First-principles data

The neutral Al vacancy (site 1 of 3) in Ga3Al3N2P4 in No. 6 (24-atom cell) was studied in DFT (r2SCAN), where its greatest distance moved by any host atom equals 0.314 Å.
Within r2SCAN+D3(BJ), a 2D sheet of CdI2-type vanadium(II) bromide (2 layers) (remark: not the ground state) is found to have a cleavage energy E_cl of 0.25 J m⁻².
Br substituting for S in vysotskite (PdS) in P42/m (1 in 16) was studied in DFT-PBEsol, where its substitution energy equals 0.83 eV.
W3Pd13 in No. 38 was studied in optB88-vdW, where its density of electronic states g(E) within roughly 0.4 eV on either side of the Fermi level equals 0.778 states/eV per atom.
The (101) surface plane of alpha-tellurium dioxide in No. 92 (12.2 Å film) was studied in hybrid DFT (HSE06), where its VBM depth below vacuum equals 6.85 eV.
Within DFT (r2SCAN), Sn substituting for P in BaNi2P2O8 in R-3 (1 in 8) (remark: not the ground state; doubtful: it includes the strain energy of another functional's geometry) is found to have a substitution energy of 6.29 eV.
CaLaIr4As4 in P4/mmm was studied in DFT-PBEsol, where its volume per atom equals 18.9 Å^3/atom.
Within SevenNet-l3i5 (machine-learned potential), the (10-10) surface plane of V2W in No. 164 (11.0 Å film) is found to have a surface energy γ of 3.03 J m⁻².
Within DFT-PBEsol, Cu substituting for Ag (10-fold site) in SrAg8Ga4 in P-1 (1 in 16) is found to have a substitution energy of 0.14 eV.
The neutral Mg vacancy (site 1 of 2) in Mg2Zn2Se3Te in No. 8 (32-atom cell) was studied in DD-r2SCANH (remark: doubtful: the moment doesn't fit the electron count, so bands are partly filled on this k-mesh), where its calculated largest gap near E_F equals 2.109 eV, its calculated highest occupied to lowest unoccupied eigenvalue gap equals 0.000 eV, its net spin magnetic moment per cell equals 1.5 Bohr magnetons and its largest on-site spin moment equals 0.555 Bohr magnetons.
A Ga atom occupying an In lattice site in In2Bi2Se5 in No. 164 (1 in 14) was studied in HSE06+D3(BJ) (remark: doubtful: it includes the strain energy of another functional's geometry), where its substitution energy equals -0.11 eV.
Within DFT (LDA), ordered CuS0.5Te0.5 in No. 99 is found to have a calculated bandgap of 0.00 eV.
A neutral Ti-on-Mn antisite in TiMn2S6 in No. 164 (36-atom cell) was studied in DFT (r2SCAN), where its net spin magnetic moment per cell equals 21 Bohr magnetons and its largest on-site spin moment equals 3.134 Bohr magnetons.
Within AM05, the neutral Sr vacancy in tetragonal perovskite SrNbO3 in No. 140 (40-atom cell, from the pure elements) (remark: doubtful: it includes the strain energy of another functional's geometry) is found to have a formation enthalpy of 1.88 eV.
Within PET-MAD-S 1.6 (machine-learned potential), YZr3C2S2 in No. 156 is found to have a softest optical mode frequency at q = 0 (negative if unstable) of 89.38 cm⁻¹.
A Sr atom occupying a La lattice site (14-fold site) in La5AgPb3 in No. 193 (1 in 20) was studied in DFT-PBEsol, where its substitution energy equals 0.13 eV.
Within DFT-PBEsol, a Nb atom occupying a Sn lattice site in stannite-type copper zinc tin sulfide (1 in 4) (remark: doubtful: the moment doesn't fit the electron count, so bands are partly filled on this k-mesh) is found to have a net spin magnetic moment per cell of 0.555 Bohr magnetons and a largest on-site spin moment of 0.302 Bohr magnetons.
Within hybrid DFT (HSE06), the (101) surface plane of MoCo3Al2 in No. 123 (10.5 Å film) is found to have an electron work function of 4.02 eV.
Within SevenNet-0 (machine-learned potential), Cs2Cd2OSe2 in No. 2 is found to have a volume per atom of 31.3 Å^3/atom.
Within DFT (r2SCAN), Y2TiMnGa2B in Cm is found to have a ΔE_f of -0.46 eV atom⁻¹.
Within DFT-PBEsol, the (010) surface plane of Sc4FeBi in No. 15 (12.4 Å film) is found to have a calculated bandgap of 0.00 eV.
A Rh atom occupying an Ir lattice site in LaIrO4 in No. 14 (1 in 4) was studied in DFT-PBEsol, where its density of electronic states g(E) within roughly 0.4 eV on either side of the Fermi level equals 0.638 states/eV per atom, its spin polarisation near the Fermi level equals 1.00 %, its net spin magnetic moment per cell equals 1.748 Bohr magnetons and its largest on-site spin moment equals 0.534 Bohr magnetons.
Within DFT-PBEsol, Mg6RhAg2 in P-3m1 (remark: without LO-TO splitting) is found to have a highest optical phonon frequency at Γ of 296 cm⁻¹.
A Pb atom occupying a Tl lattice site in PdTl2F6 in No. 164 (1 in 6) was studied in DFT (r2SCAN), where its calculated largest gap near E_F equals 1.484 eV and its calculated highest occupied to lowest unoccupied eigenvalue gap equals 0.108 eV.